{"formula": "2H-NbS2", "sg": "P63/mmc", "case": "+2.25% biaxial strain in the (0001) plane, other dimensions held", "xc": "DFT-LDA", "electronic DOS in a window of about ±0.2 eV centered on the Fermi energy [states/eV per atom]": 0.999}
{"formula": "strontium scandium zirconium oxide Sr3Sc2ZrO9", "sg": "P-3m1", "xc": "r2SCAN meta-GGA", "electronic DOS in a window of about ±0.4 eV centered on the Fermi energy [states/eV per atom]": 0.720}
{"formula": "Ga6NP5", "sg": "P3m1", "case": "+1% equibiaxial strain in (0001)", "xc": "PET-OMat-S (machine-learned potential)", "atomic volume [Å³/atom]": 20}
{"formula": "HgZn4Te5", "sg": "R3m", "case": "+2% uniaxial strain along [0001]", "xc": "Stillinger-Weber (force field)", "energy relative to the unstrained structure [meV per atom]": 2.055, "uniaxial normal stress (compression negative) [GPa]": 1.145}
{"formula": "Tl2MgFCl3", "sg": "Immm", "xc": "r2SCAN meta-GGA", "heat of formation [eV/atom]": -1.9}
{"formula": "orthorhombic SrCuO2", "case": "-1% axial strain in the [010] direction", "xc": "r2SCAN+rVV10", "electronic DOS in a window of about ±0.2 eV centered on the Fermi energy [states/eV per atom]": 0.368, "spin polarization ratio near the Fermi energy [%]": -64.15, "largest atomic spin magnetic moment [Bohr magnetons]": 0.563, "energy relative to the unstrained structure [meV per atom]": 0.511, "uniaxial normal stress (compression negative) [GPa]": -1.312}
{"formula": "lithium barium niobium oxide Li2BaNb2O7", "sg": "I4/mmm", "xc": "SCAN", "directional harmonic mean hole mass ⟨1/m_h*⟩⁻¹ [m0]": 1.593}
{"formula": "PbGe3Te4", "sg": "R-3m", "xc": "N12", "heat of formation [eV/atom]": -0.1}
{"formula": "Zr-Ir-Co compound ZrIr2Co", "sg": "P4/mmm", "xc": "DFT-LDA", "atomic volume [Å³/atom]": 14}
{"formula": "Cu2ZnGeTe4", "sg": "I-42m", "case": "-0.5% equibiaxial strain in (110)", "xc": "N12", "energy relative to the unstrained structure [meV per atom]": 0.526, "mean in-plane normal stress in the tension-positive convention [GPa]": -0.488}
{"formula": "HRhS2", "sg": "Pmn2_1", "xc": "PET-MAD-S 1.6+D3(BJ) (machine-learned potential)", "atomic volume [Å³/atom]": 16}
{"formula": "hafnium cobalt silicide HfCoSi", "sg": "Pnma", "case": "+1.2% equibiaxial strain in (001)", "xc": "DFT (PBEsol)", "electronic DOS in a window of about ±0.4 eV centered on the Fermi energy [states/eV per atom]": 0.686, "energy relative to the unstrained structure [meV per atom]": 3.586, "mean in-plane normal stress in the tension-positive convention [GPa]": 3.448}